First-principles data

1. SiO₂(101) (α-cristobalite, 4.9 single silanols/nm²), band of the Si-O stretch of OH bonded to Si (mixed with the motion of the slab's own bonds; 4 modes per cell) at the reacting site after the step In-O-H* + HfCl4 → In-O-HfCl3* + HCl (earlier: InMe3 binds at O-H and loses Me as CH4, then H2O replaces the grafted group's Me with OH, releasing CH4 (twice)), 1.6 nm² cell: rev-vdW-DF2 (remark: such values missed their lab check in r2SCAN+rVV10; the product may have lower forms) intensity-weighted ⟨ν̃_harm⟩ 940 cm-1